Calculated properties

[HSE06] InVO4-V: heat of formation = -2.1 eV atom⁻¹
[MACE-MPA-0 (machine-learned potential)] Ru2 Si1 (space group Pnma): heat of formation = -0.4 eV atom⁻¹
[PBEsol] Mn1 Nb5 (space group Cmmm): heat of formation = 0.0 eV atom⁻¹
[PBEsol] LiLuPdSi (space group F-43m): heat of formation = -0.7 eV atom⁻¹